DFT results

an O vacancy in amorphous In-Ga-Zn oxide (In:Ga:Zn = 1:2:1), 171-atom sample no. 8 | HSE06 (relaxed in HSE06) + transition-state theory with r2SCAN prefactors (remark: a learned potential made the glass; not checked against measurements; corrected for the glass's own relaxation) | log10 of the diffusion pre-exponential factor D0 in cm²/s, charge state +2, 100 to 400 °C -1.4
H_i defect in amorphous In-Ga-Zn oxide, cation ratio In:Ga:Zn = 1:4:1, 174-atom supercell, sample 7 | HSE06 (relaxed in HSE06) + transition-state theory with r2SCAN prefactors (remark: a learned potential made the glass; the activation energy is too high, to judge by measurements) | log10 of the diffusion pre-exponential factor D0 in cm²/s, charge state +1, 100 to 400 °C -2.0